Calculated properties

DFT-PBEsol run on tetragonal Pr2NiO4 [I4/mmm] finished: mean density of states in a window of roughly ±0.2 eV centred on E_F = 1.984 states/eV per atom, spin polarization around the Fermi energy = 94.58 %, maximum local spin moment = 1.616 Bohr magnetons
DFT (r2SCAN) run on CuAlSn2O6 [R3] (remark: doubtful) finished: mean density of states in a window of roughly ±0.2 eV centred on E_F = 0.128 states/eV per atom
LAK run on NbAg [P4/mmm], -1.5% biaxial strain in the (001) plane finished: mean density of states in a window of roughly ±0.2 eV centred on E_F = 0.825 states/eV per atom, ⟨v_F⟩ = 5.893 10⁵ m/s
DFT-PBEsol run on α-W, -1.5% biaxial strain in the (110) plane finished: mean density of states in a window of roughly ±0.2 eV centred on E_F = 0.455 states/eV per atom, ⟨v_F⟩ = 8.405 10⁵ m/s, strain energy = 12.44 meV/atom, average of the two in-plane principal stresses (tension taken as positive) = -9.047 GPa
DFT (r2SCAN) run on α-Ti [P63/mmc] finished: mean density of states in a window of roughly ±0.2 eV centred on E_F = 0.867 states/eV per atom, ⟨v_F⟩ = 3.253 10⁵ m/s
DFT (r2SCAN) run on TiAl [P-6m2], +3% biaxial strain in the (0001) plane finished: mean density of states in a window of roughly ±0.2 eV centred on E_F = 1.233 states/eV per atom, ⟨v_F⟩ = 3.058 10⁵ m/s, strain energy = 16.66 meV/atom, average of the two in-plane principal stresses (tension taken as positive) = 5.399 GPa
DFT-PBEsol run on MnCoNi6 [P4/mmm], -3% uniaxial strain along [110] finished: mean density of states in a window of roughly ±0.2 eV centred on E_F = 1.166 states/eV per atom, spin polarization around the Fermi energy = -59.32 %, maximum local spin moment = 3.173 Bohr magnetons, strain energy = 9.639 meV/atom, uniaxial tensile stress (negative in compression) = -10.16 GPa
DFT (r2SCAN) run on CoAgSnSb [Pmn21] finished: mean density of states in a window of roughly ±0.2 eV centred on E_F = 0.394 states/eV per atom, spin polarization around the Fermi energy = 11.41 %, maximum local spin moment = 1.273 Bohr magnetons
PBE+D3(BJ) run on CuSn4AuBi4 [C2], +2.4% biaxial strain in the (001) plane, other dimensions held finished: mean density of states in a window of roughly ±0.2 eV centred on E_F = 0.547 states/eV per atom
DFT (r2SCAN) run on hcp Zn [P63/mmc] (remark: doubtful) finished: mean density of states in a window of roughly ±0.2 eV centred on E_F = 0.171 states/eV per atom, ⟨v_F⟩ = 15.58 10⁵ m/s
vdW-DF run on Si3CGe2 [P3m1], -1% biaxial strain in the (10-10) plane finished: mean density of states in a window of roughly ±0.2 eV centred on E_F = 0.101 states/eV per atom
DFT (r2SCAN) run on ordered InP0.5Sb0.5 [R3m], -1.5% uniaxial strain along [0001] finished: mean density of states in a window of roughly ±0.2 eV centred on E_F = 0.023 states/eV per atom
DFT-PBE run on TaMnB2 [Amm2], on the lattice of VMnB2 finished: mean density of states in a window of roughly ±0.2 eV centred on E_F = 0.491 states/eV per atom, ⟨v_F⟩ = 3.768 10⁵ m/s, spin polarization around the Fermi energy = 24.63 %, maximum local spin moment = 1.333 Bohr magnetons
r2SCAN+rVV10 run on HfAlB4 [Pmmm] finished: mean density of states in a window of roughly ±0.2 eV centred on E_F = 0.133 states/eV per atom
revPBE run on PtNiGeSi [Pmc21] finished: mean density of states in a window of roughly ±0.2 eV centred on E_F = 0.277 states/eV per atom
DFT (r2SCAN) run on TiSSe [P3m1] finished: mean density of states in a window of roughly ±0.2 eV centred on E_F = 0.204 states/eV per atom